PBEsol predicts that Cr₂TiTe₄ (C2/m) has a spin-resolved plasma frequency (majority channel) of 2.0 eV, a Fermi-level DOS of majority-spin electrons of 0.36 per eV per atom, an EPC constant λ (majority spin) of 0.50, a majority-spin transport electron-phonon coupling constant of 0.55, a plasma frequency of the minority-spin carriers of 1.6 eV and a minority-spin density of states at the Fermi level of 0.25 per eV per atom.